(112̄0) HgCd₂S₂Se surface in P3m1, d_slab = 8.4 Å
functional: HSEsol
ionisation energy: 6.34 eV

alpha-quartz SiO2 in P3221, (0001) surface, 9.1 Å film
functional: r2SCAN+D3(BJ)
ionisation energy: 8.70 eV
measured: SiO2 (amorphous): ionisation energy 9.4 eV

IrO2 in P42/mnm
functional: LDA
DOS near EF (about ±0.2 eV): 0.448 states/eV per atom

altaite (lead telluride), (001) facet, d_slab = 16.1 Å
functional: HSE06@PBE
calculated smallest valence-to-conduction band gap at the same k-point: 1.100 eV
measured: bulk PbTe (rocksalt, Fm-3m): smallest direct gap 0.32 eV (300 K, direct)

Hf₂TiGeO₈ in Pmmm
functional: PBE
a-axis lattice constant: 3.094 Å
b lattice parameter: 6.625 Å
lattice constant c: 6.721 Å
theoretical density: 7.298 g/cm^3
mean nearest-neighbour (NN) spacing: 1.982 Å
Hf–neighbour distance averaged over the 6 closest atoms: 2.078 Å

(112̄0) ZnSiSe₃ surface in R3c, d_slab = 12.9 Å
functional: PBE
remark: doubtful: the cells may differ in a second way, such as a distortion that only some of them made, so their differences needn't come from the stated change
mean nearest-neighbour (NN) spacing: 2.303 Å
extent of the slab's atomic coordinates along the surface normal: 17.42 Å
shortest interatomic distance: 2.237 Å

AlCu, thin film exposing the (110) face, ~14 Å thick, outermost Al replaced by Sn
functional: PBEsol
DOS near EF (about ±0.2 eV): 0.310 states/eV per atom

tetragonal ZrOS in P4/nmm
functional: PBEsol0
calculated smallest valence-to-conduction band gap at the same k-point: 2.260 eV